Computed values

Within PBEsol, TaNbCo2Si2 (P-4m2) (+1.5% biaxial strain in the (001) plane) is found to have a calculated band gap of 0.90 eV. Within HISS, Cu2SnSiS4 (I-42m) is found to have a volume of 20.0 Å³/atom. Within r2SCAN+rVV10, LaZr2CoIr (Cmcm) is found to have a formation energy of -0.46 eV/atom. Ba3SrHf2Se6S2 (C2) was studied in PBEsol (remark: doubtful), where its hole mass (harmonic mean over directions) equals 0.942 m_e. Within r2SCAN+rVV10, TaPdCu (P-6m2) is found to have a volume of 14.5 Å³/atom. Within BEEF-vdW, Zr2Nb (I4/mmm) is found to have a resistivity times mean free path, ρλ (in the basal plane) of 5.227 10⁻¹⁶ Ω m² and a resistivity times mean free path, ρλ (along c) of 10.95 10⁻¹⁶ Ω m². Within PBEsol, TiPdIn (Cmcm) is found to have a bulk modulus of 132 GPa. Within PBEsol, Ra4As3PH4 (R3m) is found to have a calculated band gap of 0.74 eV.